Simulation summary

[r²SCAN] L12 TmAl3: density of states within about 0.2 eV of the Fermi level = 1.723 states/eV per atom, mean Fermi velocity = 1.667 10⁵ m/s, spin polarisation near the Fermi level = -83.64 %, largest spin moment on one atom = 1.548 μB
[HSE] Mo3VSeTe7 [P3m1] (remark: doubtful: the moment doesn't fit the electron count, so bands are partly filled on this k-mesh): theoretical gap between filled and empty levels = 0.000 eV, largest spin moment on one atom = 1.816 μB
[optPBE-vdW] hexagonal iridium (0001) [#194], thickness t = 15.5 Å: density of states within about 0.2 eV of the Fermi level = 1.281 states/eV per atom
[HSE] hexagonal Sc3RuCo2Sn3 [#189], Bi atom occupying a Sn lattice site (Bi(Sn)), on 1 of 9 sublattice sites: density of states within about 0.4 eV of the Fermi level = 0.272 states/eV per atom, spin polarisation near the Fermi level = -5.80 %, net spin moment of the cell = 6.611 μB, largest spin moment on one atom = 1.797 μB
[SevenNet-0 (machine-learned potential)] monoclinic Zr4BN2 [#11], neutral vacancy on the N sublattice (V(N)), 28-atom cell, μ_i = μ_i(pure element): formation energy = 3.58 eV
[GGA-PBEsol] Sr2NbO4 [I4/mmm], (100) surface, 8.0 Å film: density of states within about 0.2 eV of the Fermi level = 0.410 states/eV per atom
[PBE0] orthorhombic CZGeSe [#42]: theoretical band gap = 1.53 eV; vs measured: Cu2ZnGeSe4 (tetragonal): band gap = 1.63 eV
[GGA-PBEsol] monoclinic Na2Li2NpO5 (010) [#8], thickness t = 9.0 Å: magnetic moment = 0.10 μB per atom